DFT results

[DFT (r2SCAN)] hexagonal BiNi2Te (space group P-6m2, hexagonal): color coordinate L* = 79, CIELAB a* = 6, b* = 8, chroma in the CIE L*a*b* colour space = 10
[r2SCAN+rVV10] Sr3La3MgTe8 (space group R-3m): color coordinate L* = 55, CIELAB a* = -2, b* = -9, chroma in the CIE L*a*b* colour space = 9
[DFT (r2SCAN)] orthorhombic SnY6S4 (space group Cmcm, orthorhombic): color coordinate L* = 71, CIELAB a* = 5, b* = 4, chroma in the CIE L*a*b* colour space = 6
[DFT (r2SCAN)] orthorhombic Ir2RhV (space group Amm2, orthorhombic): color coordinate L* = 86, CIELAB a* = 0.00, b* = -2, chroma in the CIE L*a*b* colour space = 2
[DFT (r2SCAN)] monoclinic Sn4Au2Pt (space group C2/m, monoclinic): color coordinate L* = 86, CIELAB a* = 1, b* = -1, chroma in the CIE L*a*b* colour space = 2
[DFT (r2SCAN)] tetragonal GaZrSc2 (space group P4/mmm, tetragonal): color coordinate L* = 78, CIELAB a* = 4, b* = 5, chroma in the CIE L*a*b* colour space = 6
[DFT (r2SCAN)] hexagonal SnAu2Ca (space group P63/mmc, hexagonal): color coordinate L* = 78, CIELAB a* = 5, b* = 6, chroma in the CIE L*a*b* colour space = 8
[DFT (r2SCAN)] Ca2AgAu4Si3 (space group P-4m2): color coordinate L* = 79, CIELAB a* = -1, b* = 2, chroma in the CIE L*a*b* colour space = 2